Calculated properties

According to r²SCAN, ordered V5Ge1.5Si1.5 (Fmm2, no. 42) has a shear modulus of 123 GPa and a Young's modulus of 291 GPa.
At the r2SCAN+rVV10 level, pyrite-type CdS2 (Pa-3, no. 205) shows a shear modulus of 28 GPa and a Young's modulus of 73 GPa.
According to r²SCAN, Zr3TaO (Pm-3m) has a shear modulus of 74 GPa and a Young's modulus of 192 GPa.
At the r2SCAN+rVV10 level, Ba2Cu2HfSe5 (C2/m, no. 12) shows a shear modulus of 29 GPa and a Young's modulus of 73 GPa.
According to r²SCAN, Li6Ni7 (R-3m, no. 166) has a shear modulus of 39 GPa and a Young's modulus of 100 GPa.
According to r²SCAN, Ti2CBi (P63/mmc, no. 194) has a shear modulus of 54 GPa and a Young's modulus of 142 GPa.
At the r²SCAN level, KHo2CuSe4 (Cmcm, no. 63) shows a shear modulus of 29 GPa and a Young's modulus of 74 GPa.
At the r²SCAN level, SrRh4As3 (P4/mmm, no. 123) shows a shear modulus of 49 GPa and a Young's modulus of 129 GPa.
According to r²SCAN, Mo4Ni2N (Fd-3m, no. 227) has a shear modulus of 122 GPa and a Young's modulus of 323 GPa.
According to r2SCAN+rVV10, CdSiP2 (P-4m2, no. 115) has a shear modulus of 39 GPa and a Young's modulus of 101 GPa.
At the r²SCAN level, Ti2Cu (I4/mmm, no. 139) shows a shear modulus of 61 GPa and a Young's modulus of 158 GPa.
According to r²SCAN, LaZn3Ga (I4mm) has a shear modulus of 49 GPa and a Young's modulus of 122 GPa.
At the r2SCAN+D4 level, Bi4As2Se3 (P-3m1) shows a shear modulus of 26 GPa and a Young's modulus of 64 GPa.
At the r²SCAN level, C11b Zr2Pd shows a shear modulus of 50 GPa and a Young's modulus of 133 GPa.
According to PBEsol, Y3SiN2 (P63/mmc, no. 194) has a shear modulus of 84 GPa and a Young's modulus of 208 GPa.
At the r²SCAN level, SrAcZn2 (Fm-3m, no. 225) shows a shear modulus of 24 GPa and a Young's modulus of 60 GPa.
At the r2SCAN+rVV10 level, Rb2PbO3 (Cmc21) shows a shear modulus of 18 GPa and a Young's modulus of 48 GPa.
At the r²SCAN level, CaZr2Ir2 (I4/mmm, no. 139) shows a shear modulus of 44 GPa and a Young's modulus of 114 GPa.
According to r²SCAN, Fe47CuGe16 (I4/mmm) has a shear modulus of 75 GPa and a Young's modulus of 195 GPa.
At the r²SCAN level, beta-LiAl (Fd-3m, no. 227) shows a shear modulus of 41 GPa and a Young's modulus of 97 GPa.
At the r2SCAN+U level, Mn16TiSi15O48 (P1, no. 1) shows a shear modulus of 49 GPa and a Young's modulus of 126 GPa.
According to r²SCAN, BiNi7S16 (R-3, no. 148) has a shear modulus of 50 GPa and a Young's modulus of 125 GPa.
At the r2SCAN+rVV10 level, KGe3As3 (Pnma, no. 62) shows a shear modulus of 17 GPa and a Young's modulus of 39 GPa.
According to LDA, hexagonal perovskite Ba5Ta4O15 has a shear modulus of 74 GPa and a Young's modulus of 189 GPa.